DFT results

1. TmTi<sub>31</sub>C<sub>32</sub> [Cm]: r2SCAN meta-GGA formation enthalpy -0.89 eV per atom
2. Li2CdSiSe4 [Pna21]: r2SCAN meta-GGA formation enthalpy -0.97 eV per atom
3. BaLa<sub>6</sub>ThAs<sub>7</sub>S [P4/mmm]: r²SCAN+rVV10 formation enthalpy -1.87 eV per atom
4. Ba<sub>4</sub>Ti<sub>6</sub>O<sub>13</sub>N [I4/mmm]: r2SCAN meta-GGA formation enthalpy -3.22 eV per atom
5. W<sub>3</sub>ZnC<sub>2</sub>N<sub>2</sub> [P6<sub>3</sub>/mmc]: r2SCAN meta-GGA formation enthalpy -0.30 eV per atom
6. Sr<sub>3</sub>Ge<sub>2</sub>Sb<sub>4</sub> [Pc]: r²SCANh formation enthalpy -0.79 eV per atom
7. Y<sub>4</sub>CuTe<sub>4</sub> [P-43m]: r²SCAN+rVV10 formation enthalpy -1.19 eV per atom
8. Y5In4 [Pnma]: r2SCAN meta-GGA formation enthalpy -0.60 eV per atom
9. TaMoB [Fmmm]: r2SCAN meta-GGA formation enthalpy -0.46 eV per atom
10. Ga<sub>15</sub>SbAs<sub>16</sub> [I-43m]: r2SCAN meta-GGA formation enthalpy -0.37 eV per atom
11. HfZr2TiSi6Se2 [Amm2]: r2SCAN meta-GGA formation enthalpy -0.88 eV per atom
12. Be<sub>3</sub>W<sub>3</sub>H<sub>16</sub>C<sub>4</sub>O<sub>12</sub> [P-43n]: r²SCAN+rVV10 formation enthalpy -1.31 eV per atom